- rhombohedral KAsF₆, +3% axial strain in the [112̄0] direction: PBE strain energy 0.112 meV per atom, longitudinal stress in uniaxial tension (+) or compression (−) 0.407 GPa
- cubic ordered Rb₀.₅K₀.₅CdF₃ in Fm3̄m: PBE theoretical density 4.270 g cm⁻³, average nearest-neighbour interatomic distance 2.427 Å, lattice parameter a 8.966 Å, average Cd-site bond length (6 nearest neighbors) 2.242 Å
- TaReS₄, sheet: PBEsol valence band maximum below the vacuum level 5.7 eV
- tetragonal K₂La₂Sn₃O₁₀ in I4/mmm: PBE orientationally averaged effective hole mass (harmonic average) 2.654 m_e
- rhombohedral Ga₂ScInO₆ in R3: PBEsol lattice parameter a 5.186 Å, cell parameter along the c axis 14.02 Å, theoretical density 6.030 g cm⁻³, average nearest-neighbour interatomic distance 1.976 Å, shortest Ga–neighbor distance in the first coordination shell 1.947 Å, maximum distance from Ga to its first-shell neighbors 2.070 Å
- zinc-blende CdS in F-43m, -3% biaxial strain in the (111) plane: PBE orientationally averaged effective hole mass (harmonic average) 0.297 m_e, strain energy 14.15 meV per atom, mean in-plane normal stress in the tension-positive convention -2.881 GPa; vs lab value: unstrained CdS (wurtzite, P63mc): hole mass 0.8 m_e
- orthorhombic VRe₂Sn in Ama2, lattice parameters set to VMn₂Sn values: PBE average nearest-neighbour interatomic distance 2.585 Å, first-shell ⟨d⟩ at the Re site 2.719 Å
- Cd2SSe in P-4m2, +2.4% shear strain between [100] and [001]: Stillinger-Weber (force field) strain energy 1.924 meV per atom, shear component of the stress tensor 0.976 GPa
- tetragonal IrCo₂Cu₂Al₁₀ in P4mm, biaxial ε_∥ = +3%, (001) plane: PBEsol cell volume per atom 16 A^3/atom
- SnCd3Br8 in P-6m2: rev-vdW-DF2 cell volume per atom 32 A^3/atom
- trigonal ordered Hf₀.₅Ti₀.₅S₂ in P3̄m1, biaxial ε_∥ = +1%, (0001) plane: PBE+D3(BJ) strain energy 1.774 meV per atom, mean in-plane normal stress in the tension-positive convention 1.658 GPa
- rhombohedral ordered ZrS₁.₇₅Se₀.₂₅ in R3m: r2SCAN enthalpy of formation -1.8 eV per atom
- SnHg2Zn2S5 in Imm2: PBEsol cell volume per atom 23 A^3/atom
- tetragonal PbGa₄ in P4/nbm: MACE-MPA-0 (machine-learned potential) (remark: without LO-TO splitting) maximum zone-center phonon frequency (no LO-TO splitting) 142 cm^-1
- tetragonal BaTiO3 in P4mm: PBEsol average ε_∞ 5.909, zero-frequency electronic refractive index (directional average) 2.431, linear birefringence (e-ray index minus o-ray index) -0.200; vs lab value: electronic permittivity 5.8 (from n squared), refractive index 2.4 (average), size of the birefringence 0.055 (tetragonal, single crystal, 298 K, negative, n_c - n_a = -0.055)
- tetragonal Zr₂Fe₄SnC in P4/mmm, lattice parameters set to Ti₂Fe₄SnC values: PBEsol average nearest-neighbour interatomic distance 2.424 Å, first-shell ⟨d⟩ at the Zr site 2.565 Å